First-principles data

ScSnO (scandium tin oxide) (No. 129), (102) facet by GGA-PBEsol → γ_surf 0.75 J/m^2
infinite-layer CuCaO2, temperature: 300 by Boltzmann equation in PET-OMat, on a structure that the potential relaxed and DFT didn't (remark: without scattering by spins) → κ_ph,b (300 K, MLIP + BTE) 8.26 W m⁻¹ K⁻¹, c-axis κ_lat at 300 K from Boltzmann transport with a machine-learned force field 4.29 W m⁻¹ K⁻¹
TlYTe4 (thallium yttrium telluride) (No. 125) by r2SCAN+rVV10 → bulk elastic modulus 37 GPa
Mg3Ti9O20 (Cm) by GGA-PBEsol → ρ_calc 3.77 g/cm^3, signed distance to the hull of all other phases (positive above) 2 meV per atom, electronic density of states at the Fermi level N(E_F) 0.31 per eV per atom
BiScO4 (bismuth scandium oxide) (No. 13) by r²SCAN → bulk elastic modulus 151 GPa
YLiSiO4 (No. 14) by HSE → calculated smallest direct gap 6.97 eV, calculated band gap including spin-orbit coupling 6.97 eV
InGaBr3 (indium gallium bromide) (No. 14) by HSE → hole Fermi surface complexity factor (HSE06) 3.0, HSE06 hole effective mass along the lightest direction 0.99 m₀, HSE06 hole effective mass along the heaviest direction 5.49 m₀, smallest HSE06-calculated vertical energy distance from the hole band to the next band near the VB edge 0.00 eV, assured hole Fermi surface complexity factor (HSE06) 3.0, assured m*_DOS,h (HSE06) 3.01 m₀
Ba2CdTe3 (barium cadmium telluride) (No. 62) by HSE → calculated energy gap 2.16 eV
Nb-Ni-Al compound NbNi2Al5 (No. 139) by r²SCAN → cell volume per atom 13.8 Å^3/atom
Zr3Si (zirconium silicide) (No. 86), (121) facet by r2SCAN+rVV10 → γ_surf 2.21 J/m^2
NiInO3 (nickel indium oxide) (No. 62), (021) facet by r²SCAN → γ_surf 1.43 J/m^2
stannite GaZn2CuS4 by r²SCAN → ρ_calc 4.27 g/cm^3, signed distance to the hull of all other phases (positive above) 3 meV per atom, cohesive energy 3.53 eV atom⁻¹
SrCd11Zn4Se16 (I-42m) by r2SCAN+rVV10 → ρ_calc 5.40 g/cm^3, signed distance to the hull of all other phases (positive above) 46 meV per atom, cohesive energy 2.89 eV atom⁻¹
La3Zr5N8 (R-3m) by r²SCAN → cell volume per atom 14.0 Å^3/atom
Li4Ti2V3O10 (P-1) by r2SCAN+U → maximum local magnetic moment 1.77 μ_B, spontaneous magnetization 0.00 T, energy change from FM to the most stable non-FM ordering -13 meV per magnetic atom
Tm-Pt-Cu compound TmPt2Cu (No. 123), (111) facet by r²SCAN → γ_surf 1.49 J/m^2
Th3Ge2 (P4/mbm) by r²SCAN → equilibrium crystal shape (ECS) elongation 1, equilibrium crystal shape (ECS) flatness 1, dominant facet family's share of the equilibrium crystal shape (ECS) area 33 %, average surface energy γ_avg of the Wulff particle 1.32 J/m^2, formation energy at a particle size of 5 nm -0.476 eV atom⁻¹, Wulff crystal sphericity 0.96
Nb6RuPd (Pm-3), (221) surface by r²SCAN → vacuum work function 3.82 eV
Hg8Zn3TiTe12 (mercury zinc titanium telluride) (No. 1) by r2SCAN+rVV10 → ΔH_f -0.27 eV atom⁻¹
Pt-Cu compound Pt2Cu (No. 62), (203) facet, slab: large by r²SCAN → H adsorption energy (r2SCAN) -0.81 eV, ΔE_OOH* (r2SCAN) 2.86 eV, r²SCAN adsorption energy difference ΔE_H − ΔE_OOH -3.67 eV
osarsite (OsAsS), neutral vacancy on the sulfur sublattice (V(S)), in the sulfur-rich limit by r²SCAN → energy of formation 5.05 eV
Y-Mg-Pd compound YMg5Pd6 (No. 65), (20-1) facet by r²SCAN (remark: on (20−1), S next to Mg and Y, H to Pd and Y) → r2SCAN energy of H2S fragments coadsorbed on neighboring sites -2.08 eV
Fe5Al4Si (C2/m) by r²SCAN → ρ_calc 5.80 g/cm^3, signed distance to the hull of all other phases (positive above) 65 meV per atom, cohesive energy 4.43 eV atom⁻¹, electronic density of states at the Fermi level N(E_F) 0.67 per eV per atom
Bi2Sr5Te2S6 (No. 164) by r2SCAN+rVV10 → ρ_calc 5.00 g/cm^3, signed distance to the hull of all other phases (positive above) 9 meV per atom, cohesive energy 4.32 eV atom⁻¹
carbon oxysulfide (COS) (No. 160) by r2SCAN+rVV10 → rigidity modulus 5 GPa, Young's modulus 12 GPa
VNiB (vanadium nickel boride) (No. 62), (112) facet, without spin polarization by r²SCAN → vacuum work function 4.78 eV
Ca4HgSe5 (calcium mercury selenide) (No. 160) by r2SCAN+rVV10 → ΔH_f -1.62 eV atom⁻¹
ZrGe2O6 (P42/mnm) by the study of doping limits (r2SCAN, against HSE06's band edges) → p-type doping limit above the VBM 1.05 eV, n-type pinning energy below the CBM 0.65 eV
Y-Co-Ga compound Y3Co2Ga9 (No. 71), (013) facet by r²SCAN → γ_surf 1.27 J/m^2
Ga2BiAs (gallium bismuth arsenide) (No. 115) by r2SCAN+rVV10 → rigidity modulus 33 GPa, Young's modulus 83 GPa
Heusler FeCo2Ge, (110) facet by RPBE → E_ad of O using RPBE 0.03 eV
chalcopyrite copper gallium selenide by r²SCAN → calculated energy gap 0.53 eV; vs measured: band gap = 1.7 eV (chalcopyrite, direct)